Computed values

1. SiZrO4 in I-4m2, No. 119, under biaxial strain of -3.6% in the (001) plane, other dimensions fixed: rigid-ion Morse (force field) (remark: doubtful: it relaxed to a cell whose proportions differ from the given one's by over 8%) lowest optical phonon at the zone centre (negative if imaginary) 145.5 cm⁻¹
2. CsCl-type MgPd in Pm-3m, No. 221, uniaxial strain ∥ [001]: +3%: DFT-LDA lowest optical phonon at the zone centre (negative if imaginary) 254.4 cm⁻¹
3. Li2PbTeO6 in R3, No. 146: DFT (PBE) lowest optical phonon at the zone centre (negative if imaginary) 137.1 cm⁻¹
4. GeSiO4 in Cmmm, -1.2% uniaxial strain along [100]: DFT (PBEsol) lowest optical phonon at the zone centre (negative if imaginary) 174.6 cm⁻¹, mean electronic relative permittivity 3.919
5. ordered InP0.5Sb0.5 in R-3m, No. 166: DFT-LDA lowest optical phonon at the zone centre (negative if imaginary) 81.53 cm⁻¹
6. LiSbF4 (lithium tetrafluoroantimonate) in R-3m, No. 166: SevenNet-0 (machine-learned potential) lowest optical phonon at the zone centre (negative if imaginary) -173.4 cm⁻¹
7. HfTa3Si3Ge in Pm: MACE-MPA-0 (machine-learned potential) lowest optical phonon at the zone centre (negative if imaginary) 86.35 cm⁻¹
8. Ga2PSb in P3m1: DFT (PBE) lowest optical phonon at the zone centre (negative if imaginary) 48.87 cm⁻¹